Calculated properties

We ran N12 on Ga6Au5Ag3 (Amm2, no. 38) and found that its density of states within about 0.4 eV of the Fermi level is 0.349 states/eV per atom.
When a substitutional nickel impurity at the germanium site in Fe3Ge (Pm-3m, no. 221) (1 of 8 replaced) is calculated with SOGGA, the density of states within about 0.4 eV of the Fermi level is 0.796 states/eV per atom, the spin polarisation near the Fermi level is -43.64 % and the largest spin moment on one atom is 2.277 μB.
We ran revTPSS on SnGe2C3Si2 (P1, no. 1) (remark: doubtful: it includes the strain energy of another functional's geometry) and found that its energy of mixing from SnGe5Si2 and SnC5Si2 in the I-4 structure is 37.44 meV/atom.
We ran r2SCAN on the (110) surface of TiWMoAl (F-43m) (4.4 Å film) and found that its work function is 4.55 eV.
When FeTa(110) (Pm-3m, no. 221) (10.7-Å-thick slab) is calculated with PBEsol, the net moment is 0.18 μB/atom.
We ran OFR2 on SnGa2Ti5 (Fmmm, no. 69) and found that its density of states within about 0.4 eV of the Fermi level is 1.231 states/eV per atom.
When a (10-10) film of Zn3Ni2IrLa3 (thickness ≈ 12 Å, indices referred to the ordered cell, Pr substituted for the outermost La) is calculated with PBEsol, the density of states within about 0.2 eV of the Fermi level is 1.357 states/eV per atom, the spin polarisation near the Fermi level is 52.25 % and the largest spin moment on one atom is 2.126 μB.
We ran PBEsol on Pb substituting for Ga in Fr2AgGaF6 (Fm-3m) (1 in 4) (remark: doubtful: the moment doesn't fit the electron count, so bands are partly filled on this k-mesh) and found that its net spin moment of the cell is 0.738 μB and its largest spin moment on one atom is 0.108 μB.